Crystal  Space group  Method  Result
RbAuBr5  No. 15  HSE06  calculated band gap including spin-orbit coupling 0.00 eV
Y7Rh2Se2  No. 44  r²SCAN  R(450 nm) 36 %; R(550 nm) 39 %; R(633 nm) 46 %; R(650 nm) 47 %